According to GGA-PBEsol, HfTiNbSn [P4mm] has an enthalpy of formation of -0.3 eV/atom.
According to r2SCAN meta-GGA, NiAg8In5 [Amm2] has an enthalpy of formation of 0.0 eV/atom.
According to HSE06 hybrid DFT, InSbF6 [C2/m] has an enthalpy of formation of -2.5 eV/atom.
At the WC level, Mg3HgTeSe3 [Imm2] (remark: doubtful: it includes the strain energy of another functional's geometry) shows an enthalpy of formation of -0.9 eV/atom.
According to SevenNet-l3i5 (machine-learned potential), Co3Cu5 [P4mm] has an enthalpy of formation of 0.1 eV/atom.
At the r2SCAN meta-GGA level, Nb4CrMoB4 [P4/m] (remark: doubtful: it includes the strain energy of another functional's geometry) shows an enthalpy of formation of -0.7 eV/atom.
At the rev-vdW-DF2 level, VTiNbS6 [R3] shows an enthalpy of formation of -1.2 eV/atom.
According to HSE06 hybrid DFT, MgHg4Zn3Se8 [P3m1] has an enthalpy of formation of -0.6 eV/atom.